Computed values

Sn2Pb3S3Se2 [R-3m] by PBEsol → lowest optical phonon at the zone centre (negative if imaginary) 34.59 cm⁻¹
Cs3RbTe2 [P-4m2], +0.75% biaxial strain in the (001) plane by PBEsol → lowest optical phonon at the zone centre (negative if imaginary) 37.97 cm⁻¹, mean electronic relative permittivity 3.615, long-wavelength refractive index (mean over directions) 1.901, birefringence (extraordinary less ordinary index) -0.004
Ga₅N₂AsSb₂ [R3m] by PBEsol → lowest optical phonon at the zone centre (negative if imaginary) 29.50 cm⁻¹
AgMn₂InTe₄ [I4̄2m], biaxially strained by +0.75% in the (001) plane by r2SCAN → lowest optical phonon at the zone centre (negative if imaginary) 38.34 cm⁻¹
fluorite-type AuIn₂, +1.5% strain along [110], no Poisson relaxation by CHGNet 0.3.0 (machine-learned potential) → lowest optical phonon at the zone centre (negative if imaginary) 51.66 cm⁻¹
Na3Sr3AsSb2 [P-62m] by LDA → lowest optical phonon at the zone centre (negative if imaginary) 89.01 cm⁻¹
YVN₂ [P6₃/mmc] by PBEsol → lowest optical phonon at the zone centre (negative if imaginary) 105.6 cm⁻¹
PtCuGa [P63/mmc] by MACE-MPA-0 (machine-learned potential) → lowest optical phonon at the zone centre (negative if imaginary) 34.80 cm⁻¹